DFT results

1. InGaZnO4 (indium gallium zinc oxide) [P2/m, No. 10], V_Ga, Ga and Zn ordered in rows, charge 0, spin 1/2, about C1 symmetry, nucleus: O with 1 O at 1.32 Å and 1 In at 2.34 Å, part of the defect and with the most spin: PBEsol on HSE06 geometries (remark: the state is in doubt) isotropic ¹⁷O hyperfine coupling a -28.2 MHz, axial ¹⁷O hyperfine coupling b (A∥ = a + 2b) -75.6 MHz, quadrupole coupling eQVzz/h of ¹⁷O 15.9 MHz, net spin on the atom (in its Voronoi cell) 0.454 electrons
2. α-quartz SiO2 [P3221], interstitial O next to interstitial O, charge +1, spin 1/2, about C2 symmetry, nucleus: O with 2 Si at 1.64 Å, 2.08 Å from the atom with the most spin, mean of 2 alike: r2SCAN on HSE06 geometries (remark: in a test radical the isotropic part was over 25% off the all-electron value) isotropic ¹⁷O hyperfine coupling a 2.27 MHz, axial ¹⁷O hyperfine coupling b (A∥ = a + 2b) 3.32 MHz
3. monoclinic zirconium(IV) oxide, F_O–V_O center, charge 0, spin 1/2, on the O site with 4 Zr at a mean 2.21 Å and the O site with 3 Zr at a mean 2.09 Å, about C1 symmetry, nucleus: O with 4 Zr at 2.13 to 2.31 Å, 3.95 Å from the atom with the most spin: DD-PBE0 on HSE06 geometries isotropic ¹⁷O hyperfine coupling a -3.22 MHz, axial ¹⁷O hyperfine coupling b (A∥ = a + 2b) -3.00 MHz, quadrupole coupling eQVzz/h of ¹⁷O -1.27 MHz, net spin on the atom (in its Voronoi cell) 0.038 electrons
4. alpha-aluminum(III) oxide, Zn_Al, charge 0, spin 1/2, about C1 symmetry, nucleus: O with 3 Al at 1.83 to 1.92 Å and 1 Zn at 1.94 Å, 2.71 Å from the atom with the most spin: r2SCAN on HSE06 geometries (remark: in a test radical the isotropic part was over 25% off the all-electron value) isotropic ¹⁷O hyperfine coupling a -9.69 MHz, axial ¹⁷O hyperfine coupling b (A∥ = a + 2b) -10.6 MHz
5. monoclinic HfO2 [P21/c], W on Hf's site, charge 0, spin 1, about C1 symmetry, nucleus: O with 1 W at 2.13 Å and 3 Hf at 2.14 to 2.25 Å, 2.13 Å from the atom with the most spin: r2SCAN on HSE06 geometries (remark: in a test radical the isotropic part was over 25% off the all-electron value) isotropic ¹⁷O hyperfine coupling a -3.51 MHz, axial ¹⁷O hyperfine coupling b (A∥ = a + 2b) -2.55 MHz
6. beta-trisilicon tetranitride [P63/m, No. 176], O_N–O_i center, charge 0, spin 1/2, on the N site with 3 Si at a mean 1.73 Å, about Cs symmetry, nucleus: O with 2 Si at 1.65 Å, part of the defect, 4.56 Å from the atom with the most spin: PBEsol on HSE06 geometries isotropic ¹⁷O hyperfine coupling a -0.07 MHz, axial ¹⁷O hyperfine coupling b (A∥ = a + 2b) -0.14 MHz, quadrupole coupling eQVzz/h of ¹⁷O -5.23 MHz, net spin on the atom (in its Voronoi cell) 0.000 electrons
7. wurtzite zinc monoxide [P63mc, No. 186], F_O–V_Zn center, charge 0, spin 1/2, about C1 symmetry, nucleus: O with 3 Zn at 2.00 to 2.01 Å, with the most spin: HSE06 isotropic ¹⁷O hyperfine coupling a -54.9 MHz, axial ¹⁷O hyperfine coupling b (A∥ = a + 2b) -125 MHz, quadrupole coupling eQVzz/h of ¹⁷O -13.1 MHz, field-gradient asymmetry η 0.01, net spin on the atom (in its Voronoi cell) 0.852 electrons, net s spin on the atom (in its PAW sphere) 0.013 electrons
8. HfZrO4 [Pc], Cu on Hf's site, polar orthorhombic phase, Hf and Zr in alternate (001) planes, charge -2, spin 1/2, about C1 symmetry, nucleus: O with 1 Cu at 1.99 Å, 1 Hf at 2.08 Å and 1 Zr at 2.09 Å, 1.99 Å from the atom with the most spin, mean of 2 alike: PBEsol on HSE06 geometries isotropic ¹⁷O hyperfine coupling a -37.8 MHz, axial ¹⁷O hyperfine coupling b (A∥ = a + 2b) -15.1 MHz, net spin on the atom (in its Voronoi cell) 0.095 electrons